Calculated properties

## CuIn5S8 (F-43m), (100) surface
DFT-r2SCAN results
surface energy: 0.3 J/m²

## BiTiNbO6 (bismuth titanium niobium oxide) (No. 33), (110) surface
r2SCAN+rVV10 results
surface energy: 0.9 J/m²